Computed values

solid-to-gas transition 2 HfI4 → Hf2I8, C2/c chain phase, primitive cell of 4 formula units by rev-vdW-DF2 (remark: this method missed its lab check on differences between like compounds; probably too high, as the crystal has no thermal expansion or disorder; the crystal's vibrations may need more k-points) -> molar entropy of sublimation at T = 298 K and p = 1 bar 256 J/(mol K)
amorphous HfO2 on amorphous SiO2, added F atom (bonded to 3 Hf at 2.09 to 2.60 Å; 1.6 Å into the amorphous HfO2 from the interface) at an O vacancy with added F (charge -1; 1.6 Å into the amorphous HfO2 from the interface) in a stack by HSE06 ΔSCF (remark: atoms' shifts narrowly missed their lab check; one small model of the interface; includes a wider rearrangement of the stack; atoms move off their sites) -> binding energy (BE) of fluorine 1s electrons referred to the top of the valence band of amorphous HfO2, calibrated using one measured line 682.13 eV
amorphous indium gallium zinc oxide with an atomic ratio of In:Ga:Zn = 1:3:2, In atom (bonded to 5 O at 2.09 to 2.23 Å), defect-free, melt-quenched sample 3 by r2SCAN with semicore states (remark: such values missed their lab check, which had only other elements; a learned potential made the glass) -> quadrupole coupling constant C_Q of ¹¹⁵In -132 MHz
Sr single atom on suspended monolayer h-BN containing a four-atom vacancy cluster (N + 3 nearest neighbours), transition-state structure for through-plane migration across the sheet by r2SCAN+rVV10 -> magnitude of z relative to the sheet midplane 0.53 Å, atoms-in-molecules (AIM) charge on Sr 1.65 e, Sr magnetic moment (Hirshfeld) 0.00 μ_B, net spin magnetization 0 μ_B, shortest Sr-N distance 2.57 Å, shortest Sr-B distance 2.88 Å